Within DFT (PBEsol), Fe4ReV (F-43m) is found to have a lowest zone-center optical phonon frequency (negative if imaginary) of 46.35 cm⁻¹.
MgScSi6 (P4/mmm) was studied in DFT (r2SCAN), where its formation energy equals 0.1 eV/atom.
Experimentally, F4Sn (I4/mmm) has a density of 4.78 g/cm³ (292 K). F4Sn (C2/c) was studied in HSE06+D3, where its unit-cell parameter a equals 10.04 Å, its b-axis lattice constant equals 4.910 Å, its unit-cell edge length c equals 4.880 Å, its ρ_calc equals 5.460 g/cm³, its average nearest-neighbor distance equals 2.072 Å and its conventional-cell β equals 99.98 deg.
Within DFT (PBEsol), NbAlCo (P63/mmc) (on the lattice of NbRuCo) is found to have a near-Fermi-level density of states (DOS, window half-width ≈ 0.2 eV) of 0.503 states/eV per atom, a G_Hill of 73.52 GPa, a polycrystalline Young's modulus (Hill) of 198.7 GPa, an elastic stiffness c11 of 345.2 GPa, an elastic stiffness c12 of 244.0 GPa and an elastic stiffness c13 of 126.7 GPa.
Within DFT (r2SCAN), Ba6SnO8 (Fm-3m) is found to have a bulk modulus B of 79 GPa.
Within DFT (r2SCAN), Ge3SeTe2 (P-3m1) is found to have a mean atomic volume of 25 Å^3/atom.
Ba2CoO6P (Fm-3m) (ferromagnetic (111) sheets with alternating magnetization) was studied in DFT (PBEsol), where its net magnetization equals 0.0 μ_B/atom.
Within DFT (PBEsol), Bi3O9Ru2Sc (C2/m) (pressure: 20 GPa) is found to have a net magnetization of 0.0 μ_B/atom.